## Re substituting for Mo at the Σ3 (111)[1-10] symmetric tilt grain boundary in bcc Mo, one Re atom per 0.17 nm² of boundary, pulled along its normal at 0 K with the lateral lattice held, 30-site bicrystal 4.5 Å across at its narrowest with boundaries 14 Å apart, strain counted from the clean bicrystal's length, tension positive
r2SCAN meta-GGA results
remark: not fully relaxed
normal traction at 20.25% strain: 25.8 GPa
normal traction at 21% strain: 24.2 GPa